Formula & Space group & Theory & Maximum local magnetic moment [μ_B] & Saturation magnetization [T] & Magnetic energy difference ΔE = E$_{other}$ − E$_{FM}$ (lowest-energy other order) [meV per magnetic atom] \\
\hline
Br$_{3}$NaPd & No. 148 & r²SCAN+rVV10 & 1.16 & 0.00 & -7 \\